| formula | symmetry | system | method | remark | result |
|---|---|---|---|---|---|
| InP | - | Fe_{In} center, neutral charge state, spin moment 5 μB, defect density 1×10²⁰ cm⁻³ | r2SCAN + T-matrix and Boltzmann transport | this method missed its lab check; leaves out scattering by the defect's spin or reorientation | lattice thermal conductivity κL at 300 K in the mass-only approximation for defect scattering 41.6 W m-1 K-1; κL (300 K, defect IFC perturbation only) 47.5 W m-1 K-1 |
| AlN | - | Ge_{Al} center, charge state -1, free-carrier scattering neglected, defect concentration 1 × 10²⁰ cm⁻³, directionally averaged | r2SCAN + T-matrix and Boltzmann transport | this method missed its lab check on dopants that give free carriers; the defect's scattering is probably a little low | lattice contribution to thermal conductivity at 300 K including boundary scattering with Lb = 20 nm 26.5 W m-1 K-1; lattice contribution to thermal conductivity at 300 K including boundary scattering with Lb = 100 nm 50.3 W m-1 K-1; lattice contribution to thermal conductivity at 300 K including boundary scattering with Lb = 1000 nm 71.6 W m-1 K-1 |
| ZnO | - | C_{O} center, neutral charge state, spin moment 2 μB, defect density 1×10²⁰ cm⁻³ | HSE06 (partly with r2SCAN force constants) + T-matrix and Boltzmann transport | the same calculation in r2SCAN missed its lab check; leaves out scattering by the defect's spin or reorientation; the change in the bonds probably reaches beyond the atoms calculated; from a small supercell, whose images affect the defect strongly | κL (⊥ c, 300 K) 31.9 W m-1 K-1; lattice contribution to the thermal conductivity in the c direction at 300 K 34.8 W m-1 K-1 |
| monoclinic HfO₂ | P2₁/c | P_{Hf} center, off-centre P configuration, q = +1, n_def = 1 × 10^20 cm^-3, phonon–electron scattering omitted, directional avg. | HSE06 (partly with r2SCAN force constants) + T-matrix and Boltzmann transport | the same calculation in r2SCAN missed its lab check on dopants that give free carriers; the defect's scattering is probably a little low; the host's anharmonic force constants fit less well than usual | lattice contribution to thermal conductivity at 300 K including boundary scattering with Lb = 20 nm 4.13 W m-1 K-1; lattice contribution to thermal conductivity at 300 K including boundary scattering with Lb = 100 nm 5.71 W m-1 K-1; lattice contribution to thermal conductivity at 300 K including boundary scattering with Lb = 1000 nm 7.64 W m-1 K-1 |
| 4H-SiC | P6₃mc | Ni_{C} center, 4H crystal with 1E20 cm-3 defects of charge +2, Ni shifted off the k-type C site as in a vacancy-interstitial complex, carrier-phonon scattering omitted, orientation-averaged | HSE06 (partly with r2SCAN force constants) + T-matrix and Boltzmann transport | the same calculation in r2SCAN missed its lab check on dopants that give free carriers; the defect's scattering is probably a little low; from a small supercell, whose images affect the defect strongly | lattice contribution to thermal conductivity at 300 K including boundary scattering with Lb = 20 nm 22.7 W m-1 K-1; lattice contribution to thermal conductivity at 300 K including boundary scattering with Lb = 100 nm 42.4 W m-1 K-1; lattice contribution to thermal conductivity at 300 K including boundary scattering with Lb = 1000 nm 64.9 W m-1 K-1 |
| InN | - | Zn_{In} center, charge state -1, free-carrier scattering neglected, directionally averaged | HSE06 (partly with r2SCAN force constants) + T-matrix and Boltzmann transport | the same calculation in r2SCAN missed its lab check on dopants that give free carriers; the defect's scattering is probably a little low | lattice contribution to the thermal conductivity at 300 K with 1 × 10¹⁷ defects per cm³ 132 W m-1 K-1; κ_lat(300 K) at a defect concentration of 1×10¹⁸ cm⁻³ 132 W m-1 K-1; κ_lat(300 K) at a defect concentration of 1×10¹⁹ cm⁻³ 127 W m-1 K-1; lattice thermal conductivity κL (300 K, 1e20 defects/cm³) 97.8 W m-1 K-1; lattice thermal conductivity (LTC) with 1 × 10^21 defects/cm^3 at T = 300 K 45.9 W m-1 K-1 |
| bixbyite In2O3 | Ia-3 | Mg on In's site, C2-symmetric In site, charge -1, no free-carrier scattering, 1e20 defects/cm³ | PBEsol (partly with r2SCAN force constants) + T-matrix and Boltzmann transport | the same calculation in r2SCAN missed its lab check on dopants that give free carriers; the defect's scattering is probably a little low | κL (300 K, defect IFC perturbation only) 12.4 W m-1 K-1 |
| rutile SnO₂ | - | As_{Sn} center, charge state +1, free-carrier scattering neglected, defect concentration 1 × 10²⁰ cm⁻³, directionally averaged | HSE06 (partly with r2SCAN force constants) + T-matrix and Boltzmann transport | the same calculation in r2SCAN missed its lab check on dopants that give free carriers; the defect's scattering is probably a little low | lattice contribution to thermal conductivity at 300 K including boundary scattering with Lb = 20 nm 10.9 W m-1 K-1; lattice contribution to thermal conductivity at 300 K including boundary scattering with Lb = 100 nm 20.3 W m-1 K-1; lattice contribution to thermal conductivity at 300 K including boundary scattering with Lb = 1000 nm 32.1 W m-1 K-1 |
| AlSb | - | Sn_{Al} center, N_defect = 1e20 cm^-3, charge state +1, free-carrier scattering omitted | r2SCAN + T-matrix and Boltzmann transport | this method missed its lab check on dopants that give free carriers; the defect's scattering is probably a little low | κL (300 K, defect IFC perturbation only) 51.6 W m-1 K-1 |
| InAs | - | Li_{In} center, N_defect = 1e20 cm^-3, charge state -2, free-carrier scattering omitted | PBEsol (partly with r2SCAN force constants) + T-matrix and Boltzmann transport | the same calculation in r2SCAN missed its lab check on dopants that give free carriers; the defect's scattering is probably a little low; the change in the bonds probably reaches beyond the atoms calculated; the host's gap nearly or wholly closes in this functional | lattice contribution to thermal conductivity at 300 K including boundary scattering with Lb = 20 nm 2.30 W m-1 K-1; lattice contribution to thermal conductivity at 300 K including boundary scattering with Lb = 100 nm 3.95 W m-1 K-1; lattice contribution to thermal conductivity at 300 K including boundary scattering with Lb = 1000 nm 6.62 W m-1 K-1 |
| GaAs | - | F_{As} center, charge state +2, off-center F, free-carrier scattering neglected, defect concentration 1×10²⁰ cm⁻³ | r2SCAN + T-matrix and Boltzmann transport | this method missed its lab check on dopants that give free carriers; the defect's scattering is probably a little low | κL (300 K, defect IFC perturbation only) 17.0 W m-1 K-1 |
| GaP | - | F_{P} center, charge state +2, off-center F, free-carrier scattering neglected, defect concentration 1×10²⁰ cm⁻³ | HSE06 (partly with r2SCAN force constants) + T-matrix and Boltzmann transport | the same calculation in r2SCAN missed its lab check on dopants that give free carriers; the defect's scattering is probably a little low | lattice contribution to thermal conductivity at 300 K including boundary scattering with Lb = 20 nm 5.81 W m-1 K-1; lattice contribution to thermal conductivity at 300 K including boundary scattering with Lb = 100 nm 10.6 W m-1 K-1; lattice contribution to thermal conductivity at 300 K including boundary scattering with Lb = 1000 nm 17.2 W m-1 K-1 |
| cubic diamond (C) | - | Au_{C} center, neutral defect with 3 unpaired electrons | PBEsol (partly with r2SCAN force constants) + T-matrix and Boltzmann transport | the same calculation in r2SCAN missed its lab check; leaves out scattering by the defect's spin or reorientation; from a small supercell, whose images affect the defect strongly | lattice contribution to the thermal conductivity at 300 K with 1 × 10¹⁷ defects per cm³ 2280 W m-1 K-1; κ_lat(300 K) at a defect concentration of 1×10¹⁸ cm⁻³ 2130 W m-1 K-1; κ_lat(300 K) at a defect concentration of 1×10¹⁹ cm⁻³ 1450 W m-1 K-1; lattice thermal conductivity κL (300 K, 1e20 defects/cm³) 458 W m-1 K-1 |
| argutite (GeO₂) | - | F_{O} center, charge state +1, free-carrier scattering neglected, defect concentration 1 × 10²⁰ cm⁻³, directionally averaged | HSE06 (partly with r2SCAN force constants) + T-matrix and Boltzmann transport | the same calculation in r2SCAN missed its lab check on dopants that give free carriers | lattice thermal conductivity κL at 300 K in the mass-only approximation for defect scattering 52.3 W m-1 K-1 |
| α-Al2O3 | R-3c | C on O's site, charge +4, C relaxed off the site, like an interstitial beside a vacancy, no free-carrier scattering, 1e20 defects/cm³, averaged over directions | r2SCAN + T-matrix and Boltzmann transport | this method missed its lab check on dopants that give free carriers; the defect's scattering is probably a little low | lattice contribution to thermal conductivity at 300 K including boundary scattering with Lb = 20 nm 9.27 W m-1 K-1; lattice contribution to thermal conductivity at 300 K including boundary scattering with Lb = 100 nm 14.0 W m-1 K-1; lattice contribution to thermal conductivity at 300 K including boundary scattering with Lb = 1000 nm 20.7 W m-1 K-1 |
| diamond cubic Si | Fd-3m | Ga on Si's site, charge -1, no free-carrier scattering, 1e20 defects/cm³ | HSE06 (partly with r2SCAN force constants) + T-matrix and Boltzmann transport | the same calculation in r2SCAN missed its lab check on dopants that give free carriers | lattice thermal conductivity κL at 300 K in the mass-only approximation for defect scattering 113 W m-1 K-1; κL (300 K, defect IFC perturbation only) 152 W m-1 K-1 |
| wurtzite BeO | P63mc | Cl on O's site, charge +1, no free-carrier scattering, 1e20 defects/cm³ | PBEsol (partly with r2SCAN force constants) + T-matrix and Boltzmann transport | the same calculation in r2SCAN missed its lab check on dopants that give free carriers; the defect's scattering is probably a little low | κL (⊥ c, 300 K) 201 W m-1 K-1; lattice contribution to the thermal conductivity in the c direction at 300 K 206 W m-1 K-1 |
| MgO | - | C_{O} center, -2 charge state, excluding phonon scattering by free carriers | r2SCAN + T-matrix and Boltzmann transport | this method missed its lab check on dopants that give free carriers; the defect's scattering is probably a little low | lattice contribution to the thermal conductivity at 300 K with 1 × 10¹⁷ defects per cm³ 53.8 W m-1 K-1; κ_lat(300 K) at a defect concentration of 1×10¹⁸ cm⁻³ 53.7 W m-1 K-1; κ_lat(300 K) at a defect concentration of 1×10¹⁹ cm⁻³ 52.7 W m-1 K-1; lattice thermal conductivity κL (300 K, 1e20 defects/cm³) 46.0 W m-1 K-1; lattice thermal conductivity (LTC) with 1 × 10^21 defects/cm^3 at T = 300 K 29.7 W m-1 K-1 |
| alpha-Ga₂O₃ | - | Y_{Ga} center, neutral defects, 1 × 10²⁰ cm⁻³, directionally averaged | HSE06 (partly with r2SCAN force constants) + T-matrix and Boltzmann transport | the same calculation in r2SCAN missed its lab check | lattice thermal conductivity κL at 300 K in the mass-only approximation for defect scattering 14.6 W m-1 K-1; κL (300 K, defect IFC perturbation only) 13.4 W m-1 K-1 |
| cubic BAs | F-43m | interstitial Ta, charge +1, no free-carrier scattering, 1e20 defects/cm³ | r2SCAN + T-matrix and Boltzmann transport | this method missed its lab check on dopants that give free carriers | lattice contribution to thermal conductivity at 300 K including boundary scattering with Lb = 20 nm 13.0 W m-1 K-1; lattice contribution to thermal conductivity at 300 K including boundary scattering with Lb = 100 nm 23.1 W m-1 K-1; lattice contribution to thermal conductivity at 300 K including boundary scattering with Lb = 1000 nm 32.3 W m-1 K-1 |
| ZnInGaO₄ | R3m | Ta_{Ga} center, ordered structure, charge state +2, phonon-carrier scattering neglected, defect concentration 1×10²⁰ cm⁻³, directionally averaged | PBEsol (partly with r2SCAN force constants) + T-matrix and Boltzmann transport | the same calculation in r2SCAN missed its lab check on dopants that give free carriers; the defect's scattering is probably a little low; the real, disordered material conducts heat much less well | κL (300 K, defect IFC perturbation only) 21.1 W m-1 K-1 |
| zinc blende BN | - | Ti_{B} center, +1 charge state, excluding phonon scattering by free carriers | r2SCAN + T-matrix and Boltzmann transport | this method missed its lab check on dopants that give free carriers; the defect's scattering is probably a little low | lattice contribution to the thermal conductivity at 300 K with 1 × 10¹⁷ defects per cm³ 810 W m-1 K-1; κ_lat(300 K) at a defect concentration of 1×10¹⁸ cm⁻³ 780 W m-1 K-1; κ_lat(300 K) at a defect concentration of 1×10¹⁹ cm⁻³ 635 W m-1 K-1; lattice thermal conductivity κL (300 K, 1e20 defects/cm³) 323 W m-1 K-1; lattice thermal conductivity (LTC) with 1 × 10^21 defects/cm^3 at T = 300 K 100 W m-1 K-1 |
| Ge | - | S_{Ge} center, 1 × 10²⁰ cm⁻³ defects in the +1 charge state, 1 unpaired electron each, excluding scattering by free carriers | r2SCAN + T-matrix and Boltzmann transport | this method missed its lab check on dopants that give free carriers; leaves out scattering by the defect's spin or reorientation; sensitive to a small gap between the defect's levels | lattice thermal conductivity κL at 300 K in the mass-only approximation for defect scattering 55.4 W m-1 K-1; κL (300 K, defect IFC perturbation only) 30.0 W m-1 K-1 |
| beta-Si₃N₄ | P6₃/m | As_{Si} center, q = -1, As relaxed off-site to a vacancy–interstitial-like geometry, no electron–phonon scattering, defect density 1e20 cm⁻³ | r2SCAN + T-matrix and Boltzmann transport | this method missed its lab check on dopants that give free carriers; the defect's scattering is probably a little low; may not be converged in the phonon mesh; this method makes the pure crystal's conductivity far too high | κL (⊥ c, 300 K) 65.5 W m-1 K-1; lattice contribution to the thermal conductivity in the c direction at 300 K 116 W m-1 K-1 |